ScBi2S4Br (C2/m)
functional: DFT-PBEsol
remark: doubtful: it relaxed to a cell whose proportions differ from the given one's by over 8%
speed of sound (shear waves, polycrystal): 2.122 km/s
Debye temperature from elastic constants: 246.4 K

MgTi5Al2 (Cmmm)
functional: EAM (force field)
speed of sound (shear waves, polycrystal): 2.344 km/s
Debye temperature from elastic constants: 298.1 K

InGa5NP4As (R3)
functional: DFT-PBEsol
speed of sound (shear waves, polycrystal): 3.201 km/s
Debye temperature from elastic constants: 393.3 K

AgCdHgGaTe4 (I-4)
functional: DFT-PBEsol
speed of sound (shear waves, polycrystal): 1.562 km/s
Debye temperature from elastic constants: 164.5 K

TaTiHfNb3Si4 (Pm)
functional: PET-OMat-S (machine-learned potential)
speed of sound (shear waves, polycrystal): 3.642 km/s
Debye temperature from elastic constants: 475.4 K

Ba3Sr3S2Se4 (Cm)
functional: MACE-MPA-0+D3(BJ) (machine-learned potential)
speed of sound (shear waves, polycrystal): 2.457 km/s
Debye temperature from elastic constants: 255.2 K

YCoC2 (Amm2)
functional: DFT-r2SCAN
speed of sound (shear waves, polycrystal): 4.146 km/s
Debye temperature from elastic constants: 600.1 K

Na4AuIBrCl (P2/m)
functional: DFT-PBEsol
speed of sound (shear waves, polycrystal): 1.615 km/s
Debye temperature from elastic constants: 179.2 K